CsPuSnSe3 (space group P21/m) | r2SCAN+rVV10 | volume magnetization μ_0M: 0.27 T
tetragonal La₂Ni₃OsSi₄ (space group P4̄m2) | r2SCAN meta-GGA | reflectance (λ = 450 nm): 47 % | reflectance (λ = 550 nm): 49 % | reflectance (λ = 633 nm): 49 % | reflectance (λ = 650 nm): 49 %